Crystal	Space group	System	Theory	Result
KRbSn<sub>2</sub>O<sub>3</sub> (potassium rubidium tin oxide)	R-3m, no. 166	-	HSE06@PBE	calculated energy band gap 1.5 eV
NbS2I2	-	Te substituting for I in a sheet, 25% Te	MS2	ionization potential 5.6 eV
rock-salt HfN	Fm-3m	(001) surface, 18.2 Å film	rev-vdW-DF2	density of electronic states g(E) within roughly 0.2 eV on either side of the Fermi level 0.316 states/eV per atom
rutile-type zirconia	-	La<sub>Zr</sub>, substitution level 1/8	GGA-PBEsol	energy of substitution 3.3 eV